Calculated properties

crystal; space group; case; functional; ionization potential (IP) [eV]
chalcopyrite AgInS2; I-42d; (110) surface, 4.1 Å film; HSE06@PBE; 6.81